Crystal, Space group, System, Functional, Remark, Result
elemental silicon-I, -, "substitutional platinum neighboring substitutional indium (Pt(Si)–In(Si)), spin state with total moment 0 μB for defect charge +1 and 1 μB for defect charge 0", DD-r2SCAN, such values missed their lab check, "vertical luminescence energy for conduction-band electron capture, initial defect charge +1 0.62 eV; vertical photoionisation energy for electron release from charge state 0 0.88 eV; vertical transition energy for radiative hole capture, initial charge state 0 0.27 eV; vertical photoionisation energy for hole release from charge state +1 0.53 eV"
monoclinic zirconium(IV) oxide, #14, "carbon substitutional on oxygen neighboring an aluminum substitutional on zirconium (C(O)–Al(Zr)), charge +2, spin 1/2, on the O site with 3 Zr at a mean 2.09 Å, about C1 symmetry, nucleus: O with 1 C at 1.34 Å and 2 Zr at 2.10 to 2.36 Å, 1.34 Å from the atom with the most spin", PBEsol on HSE06 geometries, -, isotropic part of the ¹⁷O hyperfine tensor -2.77 MHz; A_dip(¹⁷O) (A∥ = A_iso + 2A_dip) -17.8 MHz; ¹⁷O quadrupole coupling constant -6.39 MHz; net spin within the atom's Voronoi cell 0.113 electrons
GaF3(01-12) with one added GaF3 unit, -, "ligand transfer F* + HCl → Cl* + HF, which hands Cl to the added Ga atom (originally bonded to 6 F), 2.01 nm² cell", HSE06-D3(BJ)//r2SCAN+rVV10, not checked against measurements, "binding energy of the reactant on the surface before reaction (negative if bound) -0.28 eV; energy of the separated products relative to the separated reactants, in the most stable surface configuration found -0.41 eV"
amorphous-phase InGaZnO4, -, O vacancy holding one H (charge 0; with one electron trapped on metals), r²SCAN, not checked against measurements; a learned potential made the glass; such forms are almost never the stable ones; most sites may ionize in a larger cell; some sites aren't minima in HSE06; some sites ionize in HSE06; some sites have a separate and much higher structure than the next lower charge's, "average overall EPR linewidth (standard deviation) from In, Ga and H hyperfine interactions for 34 sites 314.1 mT; smallest overall electron spin resonance rms line width due to In, Ga and H hyperfine structure among 34 sites 9.8 mT; maximum standard deviation of the full EPR spectrum due to In, Ga and H hyperfine coupling among 34 sites 789.6 mT; spread in overall ESR rms width from combined In, Ga and H hfs (1σ over 34 sites) 232.1 mT"